Formula, Symmetry, Case, Theory, Result, measured
Ba2InN, Cmcm, -, r2SCAN+rVV10, formation energy -0.6 eV/atom, -
Pr3Cu4Ge4, Immm, -, r²SCAN, calculated density 7.67 g/cm^3; signed distance to the hull of all other phases (positive above) 30 meV per atom; electronic DOS g(E_F) 0.23 per eV per atom, -
Zn2GaSe3I, P1, -, r2SCAN+rVV10, calculated density 5.24 g/cm^3; signed distance to the hull of all other phases (positive above) 32 meV per atom; cohesion energy 3.01 eV/atom, -
Cu3Au-type TaIr3, -, -, GGA-PBE, calculated density 20.84 g/cm^3; cohesion energy 8.22 eV/atom; electronic DOS g(E_F) 0.33 per eV per atom, density 20.6 g/cm³ (approximate)
HoNi4As2, P42/mnm, (211) surface, RPBE, DFT-RPBE adsorption energy E_ads of H -0.54 eV; *CH3 adsorption energy ΔE from RPBE 0.64 eV; H adsorption energy minus CH3 adsorption energy (RPBE) -1.18 eV, -
Nb10Ge7, P-31m, He(i) center, r²SCAN, E_b of one added He atom -2.93 eV; volume change on inserting one He atom 5.3 Å^3; change in total magnetic moment of the cell on adding one He atom 0.00 μB, -
LaNiSi, Pnma, no spin, r²SCAN, atomic volume 19 Å³ per atom, -
LaRu3Si2, P6/mmm, (10-10) surface, GGA-PBE, surface energy γ 1.8 J m⁻², -